Computed values

When Li on Mg's site in rutile MgF2 (P42/mnm) is calculated with DD-RSH-CAM (remark: a lower state may be missing; the host's gap may be too wide; this method missed its lab check), the (+/0) level relative to the valence band maximum is 3.32 eV, the (+/0) level's depth below the conduction band minimum is 10.89 eV, the (0/-) level relative to the valence band maximum is 4.48 eV and the (0/-) level's depth below the conduction band minimum is 9.72 eV.

When a hydrogen interstitial in diamond-cubic Ge (Fd-3m, no. 227) is calculated with DD-RSH-CAM (remark: an unsure finite-size correction; spin-orbit coupling matters here, and is left out; this method missed its lab check), the (+/-) level relative to the valence band maximum is 0.35 eV and the (+/-) level's depth below the conduction band minimum is 0.37 eV.

We ran DD-r2SCAN on B on C's site next to B on Si's site in 3C-SiC (F-43m) (in its lowest form at each charge) (remark: not checked against measurements) and found that its (+/0) level relative to the valence band maximum is 0.19 eV, its pressure coefficient of the (+1/0) charge transition level with respect to the valence band edge is 4 meV/GPa and its pressure dependence of the (+1/0) level depth below E_C, d(E_C − E_T)/dP is -6 meV/GPa.

When WS2 (2H, freestanding monolayer, 2% biaxial compression) with Nb in place of one W atom is calculated with rev-vdW-DF2 (remark: depends on the cell's size; a carrier spreads over the cell; such values missed their lab check), the (0/-) level relative to the valence band maximum is 0.49 eV, the (0/-) level's depth below the conduction band minimum is 1.39 eV and the vacuum-referenced (0/-1) charge transition level is -5.36 eV.

When a vacancy of Se beside a vacancy of Se in free-standing monolayer PdSe2 (pentagonal) is calculated with hybrid DFT (HSE06) (remark: such values missed their lab check), the (-/2-) level relative to the valence band maximum is 2.56 eV, the (-/2-) level's depth below the conduction band minimum is -0.35 eV and the vacuum-referenced (-1/-2) charge transition level is -3.42 eV.

When N on O's site in amorphous InGaZnO4 (cooled at 270 K/ps) (at an O site originally bonded to Ga at 1.90 Å, Ga at 2.04 Å, In at 2.12 Å, In at 2.30 Å) is calculated with DFT (r2SCAN) (remark: a learned potential made the glass; not checked against measurements, and a related check on crystals missed; one site in one model), the (+/-) level relative to the valence band maximum is 1.04 eV.

When a complex of a native oxygen interstitial and a native oxygen interstitial in HfZrO4 (Pc, no. 7) (ordered alloy, lowest-energy configuration for each charge state) is calculated with DFT (r2SCAN) (remark: not checked against measurements), the (2+/0) level relative to the valence band maximum is 0.25 eV, the pressure coefficient of the (+2/0) charge transition level with respect to the valence band edge is -16 meV/GPa and the pressure dependence of the (+2/0) level depth below E_C, d(E_C − E_T)/dP is 29 meV/GPa.

When a complex of a native silicon interstitial and tin at a substitutional site in diamond cubic Si (spin-polarized, total moment 0 μB at charge state +2 and 1 μB at charge state +1) is calculated with hybrid DFT (HSE06) (remark: one charge is never the lowest (negative U)), the (2+/+) level relative to the valence band maximum is 0.73 eV and the (2+/+) level's depth below the conduction band minimum is 0.41 eV.